{"formula": "monoclinic Ba₄Sr₂Te₅S", "sg": "Cm", "xc": "HSE06", "enthalpy of mixing ΔH_mix from the P3̄m1 end members Ba₂SrS₃ and Ba₂SrTe₃ [meV atom⁻¹]": 25.78}